Formula  Symmetry  System  Theory  Remark  E_form [eV]
Cd5Zn3Se8  P3m1  neutral Zn interstitial, 48-atom cell, from the pure elements  rev-vdW-DF2  doubtful: it includes the strain energy of another functional's geometry  1.62
hexagonal Ge₃Ir₆SiY  P6̄m2, hexagonal  neutral missing Ir atom (12-fold site), 33-atom supercell, elemental reference states  DFT-PBEsol  -  1.12